Calculated properties

Crystal  Space group  measured  Functional  Result
SnSi2Ge3  P3m1  -  MACE-MPA-0 (machine-learned potential)  arithmetic mean of the Voigt and Reuss shear moduli 29.99 GPa; Hill-averaged Young's modulus 78.04 GPa; elastic stiffness c11 107.3 GPa; elastic stiffness c12 44.19 GPa; elastic stiffness c13 42.29 GPa; elastic stiffness c33 117.4 GPa
B1 PbS  -  shear modulus = 31.9 GPa (galena, single crystal, 298 K), Young's modulus = 84 GPa (cubic, 293 K, polycrystal average from single-crystal data), C11 = 127 GPa (galena, single crystal, 298 K), C12 = 29.8 GPa (300 K), C44 = 24.8 GPa (galena, single crystal, 298 K), Poisson's ratio = 0.28 (300 K, ultrasonic pulse-echo)  DFT (PBE)  arithmetic mean of the Voigt and Reuss shear moduli 30.35 GPa; Hill-averaged Young's modulus 76.51 GPa; elastic stiffness c11 126.0 GPa; elastic stiffness c12 16.94 GPa; elastic stiffness c44 20.06 GPa; Poisson's ratio ν_H in the Hill approximation 0.261
Al3InSbAs3  R3m  -  MACE-MPA-0 (machine-learned potential)  arithmetic mean of the Voigt and Reuss shear moduli 27.09 GPa; Hill-averaged Young's modulus 70.90 GPa; highest Gamma-point phonon wavenumber of the calculated cell 318.1 cm^-1; E_mix (ref. Al3InSb4 and Al3InAs4, both P-43m) 23.85 meV/atom
Ag3Pd  Pm-3m  -  EAM (force field)  arithmetic mean of the Voigt and Reuss shear moduli 36.65 GPa; Hill-averaged Young's modulus 99.15 GPa; mixing energy relative to Ag and Pd in the Fm-3m structure 60.54 meV/atom; Poisson's ratio ν_H in the Hill approximation 0.352; polycrystalline longitudinal elastic wave velocity v_l 3.837 km s⁻¹; v_t (polycrystal) 1.832 km s⁻¹
Zn4TeSe3  P-43m  -  MACE-MPA-0 (machine-learned potential)  arithmetic mean of the Voigt and Reuss shear moduli 23.65 GPa; Hill-averaged Young's modulus 61.72 GPa; elastic stiffness c11 72.02 GPa; elastic stiffness c12 43.05 GPa; elastic stiffness c44 32.86 GPa; Poisson's ratio ν_H in the Hill approximation 0.305
Pd6ZnHg  P-6m2  -  PET-OMAD-S (machine-learned potential)  arithmetic mean of the Voigt and Reuss shear moduli 38.81 GPa; Hill-averaged Young's modulus 108.4 GPa; highest Gamma-point phonon wavenumber of the calculated cell 216.7 cm^-1; E_mix (ref. Pd3Zn and Pd3Hg, both P63/mmc) 17.14 meV/atom; Poisson's ratio ν_H in the Hill approximation 0.396; polycrystalline longitudinal elastic wave velocity v_l 4.243 km s⁻¹
Cd8Zn4SeS7Te4  P1  -  Stillinger-Weber (force field)  arithmetic mean of the Voigt and Reuss shear moduli 31.11 GPa; Hill-averaged Young's modulus 79.80 GPa; highest Gamma-point phonon wavenumber of the calculated cell 409.4 cm^-1; E_mix (ref. Cd2ZnSe2Te and Cd2ZnS2Te, both Cm) 0.091 meV/atom
Ga4AlAs5  Imm2  -  MACE-MPA-0 (machine-learned potential)  arithmetic mean of the Voigt and Reuss shear moduli 33.74 GPa; Hill-averaged Young's modulus 86.92 GPa; highest Gamma-point phonon wavenumber of the calculated cell 332.2 cm^-1; Poisson's ratio ν_H in the Hill approximation 0.288; estimated Vickers hardness (empirical correlation) 5.095 GPa; polycrystalline longitudinal elastic wave velocity v_l 4.864 km s⁻¹
PdPtSe4O10  P-1  -  rVV10  arithmetic mean of the Voigt and Reuss shear moduli 18.56 GPa; Hill-averaged Young's modulus 45.67 GPa; highest Gamma-point phonon wavenumber of the calculated cell 741.1 cm^-1; E_mix (ref. PtSe2O5 and PdSe2O5, both C2/c) -0.928 meV/atom; Poisson's ratio ν_H in the Hill approximation 0.230
Ca2PbO4  Pbam  -  DFT (PBE)  arithmetic mean of the Voigt and Reuss shear moduli 51.65 GPa; Hill-averaged Young's modulus 132.9 GPa; Poisson's ratio ν_H in the Hill approximation 0.286; polycrystalline longitudinal elastic wave velocity v_l 5.431 km s⁻¹; v_t (polycrystal) 2.972 km s⁻¹; Debye temperature Θ_D from the average sound velocity 406.9 K
C  Fd-3m  shear modulus = 536 GPa (diamond, Voigt average of single-crystal constants), Young's modulus = 1200 GPa (diamond, approximate value), C11 = 1040 GPa (diamond, single crystal, 298 K), C12 = 125 GPa (cubic, single crystal), C44 = 574 GPa (diamond, single crystal, 300 K, inelastic X-ray scattering), Poisson's ratio = 0.07 (diamond, CVD)  DFT-LDA  arithmetic mean of the Voigt and Reuss shear moduli 536.1 GPa; Hill-averaged Young's modulus 1162 GPa; elastic stiffness c11 1093 GPa; elastic stiffness c12 151.8 GPa; elastic stiffness c44 584.9 GPa; Poisson's ratio ν_H in the Hill approximation 0.084
HfZrN2  C2/m  -  SevenNet-l3i5 (machine-learned potential)  arithmetic mean of the Voigt and Reuss shear moduli 131.8 GPa; Hill-averaged Young's modulus 339.7 GPa; Poisson's ratio ν_H in the Hill approximation 0.289; polycrystalline longitudinal elastic wave velocity v_l 6.557 km s⁻¹; v_t (polycrystal) 3.574 km s⁻¹; Debye temperature Θ_D from the average sound velocity 518.7 K